Calculated properties

compound; space group; system; theory; remark; result
GaN (wurtzite), La content 16.7% of cation sites; -; (0001) growth plane, -2% biaxial strain, disorder represented by a single quasi-random Ga40La8N48 supercell; PBEsol; not checked against measurements; "lattice constant a 3.250 Å; lattice constant c 5.410 Å"
V_O–N complex near the a-SiO2/a-InGaZnO4 interface, model 2; -; depth in a-SiO2 = 1.7 Å, relative to interface 1; HISS; "one site in one model; not checked against measurements"; "binding energy (positive if bound) relative to a free N atom (charge 0 before and after) 5.70 eV; binding energy (positive if bound) relative to a free N atom (Fermi level at the CBM of amorphous InGaZnO4) 6.09 eV"
α-Al2O3; R-3c; Ir on Al's site, net spin 2 μB at charge +2 and 1 μB at charge +1; HSE06; -; "transition level above valence band (+2/+1) 1.11 eV; transition level below conduction band (+2/+1) 7.01 eV"
wurtzite OZn; No. 186; V_O-Li_Zn associate, in the q = +1 charge state; r²SCAN; such values missed their lab check, which had only other elements; "initial-state Zn 2p binding-energy shift from the perfect crystal (one atom 3.0 Å from the defect's centre, the lower in value of 2 sorts there) 0.30 eV; initial-state Zn 2p binding-energy shift from the perfect crystal (mean over 2 atoms 3.0 Å from the defect's centre, the higher in value of 2 sorts there) 1.60 eV; initial-state Zn 2p binding-energy shift from the perfect crystal (one atom 3.1 Å from the defect's centre) 1.37 eV; initial-state Zn 2p binding-energy shift from the perfect crystal (mean over 3 atoms 3.3 Å from the defect's centre) 0.16 eV; initial-state Zn 2p binding-energy shift from the perfect crystal (mean over 2 atoms 3.7 Å from the defect's centre) 0.13 eV; initial-state Zn 2p binding-energy shift from the perfect crystal (mean over 2 atoms 3.9 Å from the defect's centre) 0.14 eV"
AlN (wurtzite), La content 8.33% of cation sites; -; (0001) thin film, -2% epitaxial strain, one Al44La4N48 SQS supercell, lowest unconstrained path found for ferroelectric switching of 48 f.u.; HSE06 on r²SCAN+rVV10 geometries; not checked against measurements; switching barrier 52.6 meV per formula unit
gaseous SnHBr2; -; name: dibromohydridotin; binary-encounter-Bethe (BEB) theory on Hartree-Fock orbitals with an ωB97M-V threshold; not checked against measurements; "total electron-impact ionization cross section at 10 eV 0.152 Å²; total electron-impact ionization cross section at 12 eV 0.648 Å²; total electron-impact ionization cross section at 15 eV 2.81 Å²; total electron-impact ionization cross section at 20 eV 6.10 Å²; total electron-impact ionization cross section at 30 eV 9.84 Å²; total electron-impact ionization cross section at 50 eV 12.1 Å²"
low-density amorphous InGaZnO4 (5.53 g/cm³); -; "O atom (bonded to 1 In and 2 Ga; 3.18 Å from the defect) at an O vacancy (charge +2; the missing O was bonded to 2 In, 1 Ga and 1 Zn; nearest metals Zn at 2.2 Å, In at 2.5 Å, In at 2.6 Å, Ga at 3.0 Å and Ga at 3.3 Å)"; LAK on r²SCAN geometries; "such values missed their lab check; a learned potential made the glass; includes a lasting rearrangement of the glass"; quadrupole coupling C_Q of ¹⁷O 5.52 MHz
rutile TiO2; P42/mnm; Na on Ti's site, in the growth that favours it most, with chemical potentials relative to the elements of -2.69 eV for Na and -7.76 eV for Ti; r²SCAN with HSE06 band edges; not checked against measurements; "formation energy with Fermi level at valence band top (charge +1) 4.67 eV; formation energy with Fermi level at valence band top (charge 0) 5.33 eV; formation energy with Fermi level at valence band top (charge -1) 6.36 eV; formation energy with Fermi level at valence band top (charge -3) 6.87 eV; formation energy with Fermi level in mid gap 1.80 eV"
C2H2 + O → CHC + OH reaction with all species adsorbed on Co(0001); -; -; optB88-vdW//rev-vdW-DF2; not checked against measurements; reaction energy (each species adsorbed separately) 0.57 eV
Si36F8O68 model of FSG (SiOF) containing 7 atom % F; -; reaction Si-O + NH3 → Si-NH2 + H-O of one molecule with one Si-O bond, at a typical Si–O–Si linkage of 141°, breaking bond 1.62 Å, target Si bonded to 4 O, leaving O to 2 Si; PBE0-D3(BJ) on r²SCAN+rVV10 geometries; "the same calculation in r2SCAN+rVV10 missed its lab check on reaction energies; the glass is a bond-switching model"; reaction energy (from the free gas and the empty glass, negative if favourable) 0.72 eV
GeSi3; P-4m2; Rh on Si's site, an ordered alloy, on the 1c site with 4 Si neighbours at a mean 2.36 Å; r²SCAN with HSE06 band edges; "less sure for a partly filled d or f shell; this method missed its lab check"; "transition level above valence band (+1/0) 0.51 eV; transition level below conduction band (+1/0) 0.42 eV; transition level above valence band (0/-1) 0.78 eV; transition level below conduction band (0/-1) 0.15 eV"
β-Si3N4(0001) surface with 6.0 NH2 and 6.0 NH groups per nm²; -; "F atom (in F4H3MoN2; bonded to Mo; accepting 2 H bonds from N; one of 3 alike) of the adsorbed product of the step N-MoF5* + N2H4 → N-MoF4(NHNH2)* + HF (earlier: MoF6 binds at N-H and loses F as HF), at a coverage of 0.67/nm²"; r²SCAN ΔSCF on r²SCAN+rVV10 geometries; "not checked against measurements; the product may have lower forms"; "core-level F 1s binding-energy shift (relative to F bonded to Mo in gaseous MoF6) -5.78 eV; initial-state part of the F 1s shift (relative to F bonded to Mo in gaseous MoF6) -4.56 eV; final-state (screening) part of the F 1s shift (relative to F bonded to Mo in gaseous MoF6) -1.22 eV"
NH2 on O-precovered Ru(0001) (quarter monolayer, hcp hollows, 2×2 periodicity); -; non-dissociative adsorption, θ = 0.99 nm⁻²; vdW-DF2; -; shortest bond from adsorbate N to surface Ru 2.13 Å
formation of [Ge(C2H3O2)(OH)3(H2O)] from [Ge(OH)4] and C2H4O2 in aqueous solution; -; ligand, in any protonation state: acetate; LC-ωPBE-D3(BJ)/SMD//B3LYP-D4 with no outer waters; not checked against measurements, and ωB97M-V/SMD's mean absolute error on binding constants is 8.1 log units; log10 of the equilibrium constant at 25 °C -6.5
bare Pt(111); -; "MoCl5 adsorbed on a full inhibitor layer of bis(dimethylamino)dimethylsilane (bound by SiMe2(NMe2)2 → SiC6H17N2* + ½ H2; 1.2 per nm²), 1.67 nm² cell"; transition-state theory on r²SCAN+rVV10; "not checked against measurements; with estimated vibrations"; "Arrhenius activation energy of molecular desorption (400 °C) 3.64 eV; log10 of the prefactor of molecular desorption in s⁻¹ (400 °C) 18.2; log10 of the rate constant of molecular desorption in s⁻¹ (250 °C) -16.9; log10 of the rate constant of molecular desorption in s⁻¹ (400 °C) -9.1; log10 of the rate constant of molecular desorption in s⁻¹ (550 °C) -4.1"
CH3C(CH)OH on Si-terminated CoSi2(111); -; -; RPBE//rev-vdW-DF2; the same calculation in rev-vdW-DF2 missed its lab check; formation energy (against CH4(g), H2O(g) and H2(g)) 3.79 eV